DFT results

Within DFT (PBEsol), NaTl2CrCl6(11-20) [P-3m1, No. 164] (10.3 Å slab) is found to have a net moment of 0.3 μB/atom. Within SCAN+rVV10, the (100) surface of Mn2Fe3Ni2 [C2/m] (4.9 Å film) (remark: not the ground state) is found to have a net moment of 2.3 μB/atom. Within DFT-LDA, HfCoNiIn [F-43m] is found to have a net moment of 0.1 μB/atom. Within DFT-LDA, a slab model of the (001) surface of NiAu2 (thickness of about 13 Å, with substitution of the outermost Au by Pd) is found to have a net moment of 0.2 μB/atom. The (110) surface of Ti2CoPd [P4/mmm] (9.9 Å film) was studied in DFT (PBEsol), where its net moment equals 0.0 μB/atom. Within HSE06 hybrid DFT, Ni8P [I4/mmm] is found to have a net moment of 0.6 μB/atom. Co3Si(001) [Cmcm, No. 63] (10.9 Å slab) was studied in BLYP, where its net moment equals 0.8 μB/atom. Mn5ZnGa4(110) [P4/mmm, No. 123] (7.6 Å slab) was studied in DFT (PBEsol), where its net moment equals 1.3 μB/atom. Within vdW-DF2, CoCuInBi(010) [Pmc21, No. 26] (5.5 Å slab) is found to have a net moment of 0.2 μB/atom. Within DFT (PBEsol), NiCo [P2/m, No. 10] is found to have a net moment of 1.1 μB/atom. In experiments on Co0.5Ni0.5 (alloy, fcc, Fm-3m), the saturation moment per atom is 1.173 μB (298 K). Within DFT-LDA, RbMnSe2 [I-4m2, No. 119] is found to have a net moment of 1.0 μB/atom. CrAg3S4 [Fmm2, No. 42] was studied in HSE06 hybrid DFT, where its net moment equals 0.1 μB/atom. Within HSE06 hybrid DFT, MoGe2O6(001) [C2/c, No. 15] (10.6 Å slab) is found to have a net moment of 0.1 μB/atom. Pu2Ni2Sn(100) [P4/mbm, No. 127] (7.0 Å slab) was studied in DFT (PBEsol) (remark: not the ground state), where its net moment equals 2.1 μB/atom. Ti2CrCo [Fm-3m, No. 225] was studied in r2SCAN meta-GGA (remark: doubtful), where its net moment equals 0.6 μB/atom. Within HSE06 hybrid DFT, hexagonal GdPdAl(10-10) (18.5 Å slab) is found to have a net moment of 2.5 μB/atom.